Computed values

Task: estimate the DD-RSH-CAM result for nickel in an interstitial position (Ni$_{i}$) in ordered Ga$_{0.75}$Al$_{0.25}$P (P$\bar{4}$3m) (an ordered alloy) (remark: this charge state isn't settled).
Answer: nearest-neighbour distance d$_{NN}$ of Ni (neighbour: P), charge +2 2.35 Å, nearest-neighbour distance d$_{NN}$ of Ni (neighbour: P), charge +1 2.40 Å and nearest-neighbour distance d$_{NN}$ of Ni (neighbour: P), charge -1 2.40 Å